Simulation summary

ReFePt (space group P3m1) by r²SCAN (remark: not the ground state; doubtful; without LO-TO splitting) -> highest optical phonon frequency at Γ 246 cm⁻¹
Rb2HgGeSe4 (space group I-42m) by GGA-PBEsol -> static dielectric constant 10
tetragonal Al2PdIr2FeTi2 (space group P-4m2), -1% isotropic strain within the (001) plane by MN15-L -> electronic density of states near the Fermi level (within about 0.2 eV) 0.456 states/eV per atom, spin polarisation near the Fermi level 3.72 %, largest on-site spin moment 2.346 Bohr magnetons
monoclinic HfAgPO5 (space group C2/c) by HISS -> lowest zone-centre optic mode frequency (negative when imaginary) 39.90 cm⁻¹
rhombohedral GaLuRb2Br6 (space group R-3) by r²SCAN -> theoretical band gap 3.7 eV
BaSrPt2Ge6 (space group Amm2) by r²SCAN (remark: without LO-TO splitting) -> highest optical phonon frequency at Γ 232 cm⁻¹
YNiGa2Al4 (space group P4/mmm) by SCAN+rVV10 -> electronic density of states near the Fermi level (within about 0.2 eV) 0.182 states/eV per atom
SbNO (space group Cc) by r²SCAN -> volume per atom 20 Å³/atom
tetragonal Zn2Pt2Ba (space group I4/mmm), at a pressure of 3 GPa by HSE -> volume per atom 21 Å³/atom
tetragonal Cu2AuMg (space group I-4m2) by r²SCAN -> formation energy from the elements -0.2 eV per atom
rhombohedral RbBrF2 (space group R-3m), -2.25% isotropic strain within the (0001) plane by r²SCAN -> lowest zone-centre optic mode frequency (negative when imaginary) 72.35 cm⁻¹, average ε∞ 2.127, long-wavelength index of refraction (isotropic average) 1.458, birefringence n∥ − n⊥ relative to the optic axis 0.206
tetragonal Ag2Pd4La (space group I4/mmm) by SCAN (remark: doubtful: it includes the strain energy of another functional's geometry) -> formation energy from the elements -0.5 eV per atom
monoclinic Al2GaInN4 (space group C2/m), at a pressure of 12 GPa by HSE (remark: without LO-TO splitting) -> highest optical phonon frequency at Γ 759 cm⁻¹
rhombohedral Bi2Mg2BaO8 (space group R-3) by G0W0+BSE -> binding energy of the first direct exciton 0.660 eV, E_opt (first bright exciton) 2.625 eV, refractive index at λ = 589 nm from the Bethe–Salpeter equation 2.165
monoclinic SnInCu10 (space group C2/m) by r²SCAN (remark: doubtful: the k-mesh, or the interpolation on it, may be too coarse) -> lattice parameter along the a axis 7.740 Å, b 7.698 Å, c 5.612 Å, conventional-cell β 110.0 °
orthorhombic BiPO4 (bismuth phosphate) (space group Cmcm) by HSE -> theoretical band gap 5.2 eV; vs experiment: BiPO4 (phase not stated): optical gap = 4.2 eV (Tauc-type extrapolation, hydrothermal powder, UV-Vis diffuse reflectance)
tetragonal GaPtMg2Sr (space group I4mm) by GGA-PBEsol (remark: without LO-TO splitting) -> highest optical phonon frequency at Γ 274 cm⁻¹
orthorhombic W2SiGe (space group Pmmm) by HSE -> lowest zone-centre optic mode frequency (negative when imaginary) -123.6 cm⁻¹
trigonal Cd3Mg3Se5Te (space group P3m1), -1.6% strain applied along the [0001] axis by GGA-PBEsol (remark: without LO-TO splitting) -> highest optical phonon frequency at Γ 304 cm⁻¹
tetragonal Zr3Mg (space group I4/mmm), +1.5% (001) biaxial strain, out-of-plane dimension fixed by r²SCAN (remark: doubtful: the average over energy may be far from the value at the Fermi level itself, and can even change the other way) -> electronic density of states near the Fermi level (within about 0.2 eV) 0.813 states/eV per atom
tetragonal Ga4Sr (space group I4/mmm) by r²SCAN -> mass per unit volume 5.810 g/cm^3, mean nearest-neighbour distance 2.731 Å, lattice parameter along the a axis 4.430 Å, c 10.68 Å, mean distance between the Ga site and its first-shell neighbors 2.614 Å; vs experiment: a = 4.43, c = 10.71 Å (BaAl4 type)
Ag2ZnSnS4 (space group I-4) by HSE (remark: without LO-TO splitting) -> highest optical phonon frequency at Γ 346 cm⁻¹
monoclinic CdCu2SiS2Te2 (space group C2) by DFT-LDA -> incompressibility 73 GPa
α-carbon tetrafluoride, at a pressure of 2 GPa by r²SCAN+D3(BJ) -> theoretical minimum vertical band gap 10.94 eV
YGaO3 (space group R32) by GGA-PBEsol -> conduction-band effective mass 0.36 m0
rhombohedral Al3Ga2N5 (space group R3m), -1.2% isotropic strain within the (0001) plane by PET-OMAD-S (machine-learned potential) -> elastic strain energy 4.366 meV atom⁻¹, average in-plane stress (σxx + σyy)/2 (tensile > 0) -5.519 GPa
rhombohedral In3BSbAs3 (space group R3m) by r²SCAN -> mass per unit volume 5.608 g/cm^3, mean nearest-neighbour distance 2.457 Å, lattice parameter along the a axis 4.166 Å, c 41.48 Å, average distance from the B site to its 4 nearest neighbors 2.399 Å
rhombohedral InCdCaNaBr6 (space group R3) by HSE -> incompressibility 23 GPa
tetragonal Au2HfSr (space group P4/mmm) by optB86b-vdW -> formation energy from the elements -0.6 eV per atom
cubic AlLaCl6 (space group Fm-3m) by HSE (remark: without LO-TO splitting) -> highest optical phonon frequency at Γ 354 cm⁻¹
trigonal Sn3Ge4C (space group P3m1), -1% strain applied along the [0001] axis by PBEsol+D3(BJ) -> electronic density of states near the Fermi level (within about 0.2 eV) 0.112 states/eV per atom
tetragonal CoRuCaAs2 (space group I-4m2) by r²SCAN+SOC -> volume per atom 18 Å³/atom